First-principles data

Within HSE06 with spin-orbit coupling where it matters, averaged at 300 K, over all directions, BaCaGe (Pnma, No. 62) is found to have a HSE06 mean hole effective mass mh* of 1.16 m0. BaSn2P2 (P42mc, No. 105) (carriers: holes) was studied in HSE06 with spin-orbit coupling where it matters, averaged at 300 K, where its HSE06 mean hole effective mass mh* equals 0.62 m0. ZrOTe (P4/nmm, No. 129) was studied in HSE06 with spin-orbit coupling where it matters, averaged at 300 K, where its HSE06 mean hole effective mass mh* equals 0.43 m0. Within HSE06 with spin-orbit coupling where it matters, averaged at 300 K, over all directions, LiGaSe2 (Pna21) is found to have a HSE06 mean hole effective mass mh* of 0.82 m0. Within HSE06 with spin-orbit coupling where it matters, averaged at 300 K, over all directions, Ag2CdSnSeS3 (Pc, No. 7) (carriers: holes) is found to have a HSE06 mean hole effective mass mh* of 1.12 m0. La2MgO4 (Cmce, No. 64) was studied in HSE06 with spin-orbit coupling where it matters, averaged at 300 K, over all directions, where its HSE06 mean hole effective mass mh* equals 2.66 m0. Cu6GeWS8 (F-43m) was studied in HSE06 with spin-orbit coupling where it matters, averaged at 300 K, over all directions, where its HSE06 mean hole effective mass mh* equals 1.21 m0. Within HSE06 with spin-orbit coupling where it matters, averaged at 300 K, over all directions, Ba2GeSe2S2 (Ama2, No. 40) (carriers: holes) is found to have a HSE06 mean hole effective mass mh* of 1.01 m0.